Simulation summary

We ran DFT-r2SCAN on PuTiO3Cl (C2/m) and found that its electron effective mass along b is 2.8 m_0, its electron m* at 10° relative to the a axis is 13 m_0 and its electron m* at 10° relative to the a–b plane normal is 43 m_0.

When orthorhombic AlTi2O5 (Cmcm) is calculated with r²SCAN+U, the electron m* (∥ c) is 2.0 m_0, the electron m* (∥ a) is 2.0 m_0 and the electron effective mass along b is 3.3 m_0.